{"compound": "Sb substituting for one Al atom at a depth of 5.3 Å in Al-terminated Al₃Ta(110)", "method": "RPBE on rescaled rev-vdW-DF2 geometries", "remark": "the same calculation in rev-vdW-DF2 missed its lab check on pure metals", "E_subst for Sb replacing Al, with μ(Sb) = E(SbH₃, gas) − (3/2)E(H₂, gas) and μ(Al) = E(solid Al) per atom [eV]": 0.50}
{"compound": "single In dopant replacing a host atom 5.2 Å under the Rh(110) surface", "method": "BEEF-vdW on rescaled rev-vdW-DF2 geometries", "remark": "the same calculation in rev-vdW-DF2 missed its lab check on pure metals", "E_subst for In replacing Rh, with μ(In) = E(InH₃, gas) − (3/2)E(H₂, gas) and μ(Rh) = E(solid Rh) per atom [eV]": -2.32}
{"compound": "Pt substituting for one Ru atom in the outermost plane of stepped Ru(101̄5)", "method": "r2SCAN+rVV10 on rescaled rev-vdW-DF2 geometries", "remark": "the same calculation in rev-vdW-DF2 missed its lab check on pure metals", "substitutional energy of Pt at the Ru site (μ_Pt and μ_Ru from the pure solids) [eV]": -0.88, "ΔE_seg (this site minus the equivalent site at 3.9 Å depth) [eV]": -0.85}
{"compound": "In_Ta substitutional defect in amorphous Ru₅₀Ta₅₀", "system": "mean across local environments, one per site", "method": "r²SCAN", "remark": "not checked against measurements; a learned potential made the glass; only 2 sites gave a value", "E_sub with μ_In and μ_Ta set to the bulk elements [eV]": 0.72}
{"compound": "one In atom filling a single Mo vacancy 5.0 Å beneath the Si-terminated (112) facet of tetragonal-phase MoSi₂", "method": "r2SCAN+rVV10 on rescaled rev-vdW-DF2 geometries", "remark": "the same calculation in rev-vdW-DF2 missed its lab check on pure metals", "E_subst for In replacing Mo, with μ(In) = E(InH₃, gas) − (3/2)E(H₂, gas) and μ(Mo) = E(solid Mo) per atom [eV]": 2.87}
{"compound": "Ti filling a single Ni vacancy 4.4 Å beneath the δ-Ni₂Si(100) surface with Ni termination", "system": "crystal axes b, a, c in order of increasing length", "method": "r2SCAN+rVV10 on rescaled rev-vdW-DF2 geometries", "remark": "the same calculation in rev-vdW-DF2 missed its lab check on pure metals; the clean slab may be magnetic", "formation energy of substitutional Ti on the Ni site, referenced to solid Ti and ferromagnetic solid Ni [eV]": 0.24}
{"compound": "Ge substituting for one Al atom at a depth of 2.8 Å in Al-terminated RuAl(100)", "method": "rev-vdW-DF2", "remark": "this method missed its lab check on pure metals", "substitutional energy of Ge at the Al site (μ_Ge and μ_Al from the pure solids) [eV]": 0.67, "ΔE_seg (this site minus the equivalent site at 5.8 Å depth) [eV]": 0.16}
{"compound": "substitutional Ni at the Si site 1.4 Å below the Si-terminated (011) surface of MnP-type RhSi", "system": "crystal axes b, a, c in order of increasing length", "method": "RPBE on rescaled rev-vdW-DF2 geometries", "remark": "the same calculation in rev-vdW-DF2 missed its lab check on pure metals", "energy of substituting an atom from ferromagnetic solid nickel for silicon, with the removed atom going to solid silicon [eV]": 2.40, "ΔE_seg (this site minus the equivalent site at 4.2 Å depth) [eV]": -0.19}
{"compound": "Mo in place of one Ti atom 1.0 Å below the Si-terminated C54-TiSi2(111) surface", "system": "axes a < b < c", "method": "r2SCAN+rVV10 on rescaled rev-vdW-DF2 geometries", "remark": "the same calculation in rev-vdW-DF2 missed its lab check on pure metals; the clean surface is partly reconstructed", "substitutional energy of Mo at the Ti site (μ_Mo and μ_Ti from the pure solids) [eV]": 0.35, "ΔE_seg (this site minus the equivalent site at 4.7 Å depth) [eV]": -0.02}
{"compound": "As in place of one Si atom 0.4 Å below the Si-terminated TaSi2(10-12) surface", "method": "rev-vdW-DF2", "remark": "this method missed its lab check on pure metals", "E_subst for As replacing Si, with μ(As) = E(AsH₃, gas) − (3/2)E(H₂, gas) and μ(Si) = E(solid Si) per atom [eV]": -1.60, "ΔE_seg (this site minus the equivalent site at 4.2 Å depth) [eV]": -1.23}
{"compound": "Sn in place of one Si atom 1.5 Å below the Si-terminated CoSi2(111) surface", "method": "BEEF-vdW on rescaled rev-vdW-DF2 geometries", "remark": "the same calculation in rev-vdW-DF2 missed its lab check on pure metals; the thin clean slab is slightly more stable with its upper planes slid; metastable, as the impurity lies lower away from the site", "formation energy of substitutional Sn on the Si site (relative to bulk solid α-Sn and Si) [eV]": 1.88, "ΔE_seg (this site minus the equivalent site at 6.1 Å depth) [eV]": 0.08}
{"compound": "B in place of one Mo atom in the top plane of the Mo(100) surface", "method": "rev-vdW-DF2", "remark": "this method missed its lab check on pure metals; run without spin, though it may be magnetic", "E_subst for B replacing Mo, with μ(B) = E(BH₃, gas) − (3/2)E(H₂, gas) and μ(Mo) = E(solid Mo) per atom [eV]": -1.58, "ΔE_seg (this site minus the equivalent site at 4.6 Å depth) [eV]": -2.79}